Simulation summary

According to HSE, the (001) surface of NiCu3 in Pmmn (4.3 Å film) has a work function of 4.69 eV.
According to GGA-PBEsol, a (001)-oriented AuHgS surface in C2/m (12.9 Å film) (remark: doubtful: the k-mesh, or the interpolation on it, may be too coarse) has a work function of 4.71 eV.
At the r2SCAN+D4 level, the (11-20) surface of Cu3Al in P3m1 (6.6 Å film) shows a work function of 4.37 eV.
At the vdW-DF2 level, a (100) surface slab of HfAgZn (about 8 Å thick (on the ordered crystal's own axes), with Cu for the outermost Ag) shows a work function of 4.22 eV.
At the r²SCAN level, a (10-10)-oriented Y3Pd2Sn3 surface in P-62m (19.6 Å film) shows a work function of 3.62 eV.
According to r²SCAN, a (010) film of MoRuNi (about 8 Å thick (on the ordered crystal's own axes), with Cu for the outermost Ni) has a work function of 4.79 eV.
According to WC, an I_S center (site 1 of 5) in a sheet of TiMo2S5Se (1 in 15) (remark: doubtful) has a work function of 5.55 eV.
At the HSE level, a (111)-oriented Sr2Rh surface in Fm-3m (8.3 Å film) shows a work function of 2.36 eV.